- pristine 4H-SiC(11-20) slab after HCl adsorption at 3.7 per nm², cell area 1.07 nm²: rev-vdW-DF2//r2SCAN+rVV10 (remark: r2SCAN+rVV10 missed its lab check on level shifts) shift of the vacuum level from the unmodified surface (against the potential deep in the slab) 0.22 eV
- amorphous form of Ga2O3, Ga atom (bonded to 5 O at 1.90 to 2.19 Å), quenched structure 7, no defects: r²SCAN (remark: such values missed their lab check; a learned potential made the glass) quadrupole coupling C_Q of ⁷¹Ga 5.0 MHz, field-gradient asymmetry η 0.69
- loss of H⁺ from the neutral complex [Ge(C2O4)2(H2O)2] to give [Ge(C2O4)2(OH)(H2O)]⁻ in water, ligand, in any protonation state: oxalate: DLPNO-CCSD(T)/CBS//B3LYP-D4 plus ωB97M-V/SMD solvation with no outer waters and a literature proton hydration energy (remark: the same calculation in ωB97M-V/SMD missed its lab check; the method's mean absolute error on like measurements is 4.4 log units) pKa at 25 °C -7.5
- Ti_1 on Au(111): r2SCAN+rVV10 (remark: the adatom is metastable, as it's lower once it enters or rearranges the surface) energy change on exchange with a surface atom -1.451 eV